Simulation summary

Q: What does PBEsol give for a BaTiO3/BaZrO3 superlattice (perovskite structure, (110) orientation) (3 and 1 cation planes in turn, stress-free, space group Pmm2, pseudocubic axes a ≤ b) (remark: not checked against measurements; the cell is polar, so this may be a frozen ferroelectric's response)?
A: The ionic polarisation (point-charge model, formal valences) is 21.0 μC/cm².